Computed values

formula; functional; remark; Zr-F separation at the saddle point for the dissociating bond [Å]; q_ads(TS), net Bader charge [e]; ZPVE correction to the forward barrier height [eV]
surface reaction ZrF2* → ZrF* + F* on aluminum-terminated D023-ZrAl3(110); rev-vdW-DF2; the saddle has no imaginary mode on a rigid slab; 3.91; -0.31; -0.01